Ta₂Ca₃Na₂O₉ [R32] | PBE | formation energy -2.73 eV atom⁻¹
CaAlSi [C2/m] | PBEsol | formation energy -0.36 eV atom⁻¹
WMn2B2 [P42/mnm] | r2SCAN | formation energy -0.36 eV atom⁻¹
Th₄BiPbN₄ [P4/mmm] | PBEsol | formation energy -1.48 eV atom⁻¹
Ta₂FeS₆ [Cm] | r²SCAN+rVV10 | formation energy -0.95 eV atom⁻¹
Ga₂SrSe₄ [I-4] | r²SCAN+D3 | formation energy -1.19 eV atom⁻¹
CuMoI4 [Pmc21] | r²SCAN+rVV10 | formation energy -0.22 eV atom⁻¹
Fe2PtBr8 [C2/m] | r²SCAN+U+rVV10 | formation energy -0.48 eV atom⁻¹